- amorphous 1:3:2 indium-gallium-zinc oxide, O atom (bonded to 1 In and 2 Ga at 1.84 to 2.22 Å), melt-quench model no. 8, without defects: HSE06 on r2SCAN geometries (remark: such values missed their lab check; a learned potential made the glass) electric quadrupole coupling constant C_Q of the O-17 nucleus 4.39 MHz
- a-InGaO (In:Ga = 1:2), O atom (bonded to 1 In and 2 Ga at 1.83 to 2.23 Å), melt-quench model no. 8, without defects: DFT-r2SCAN (remark: such values missed their lab check; a learned potential made the glass) electric quadrupole coupling constant C_Q of the O-17 nucleus -3.64 MHz, EFG tensor asymmetry 0.78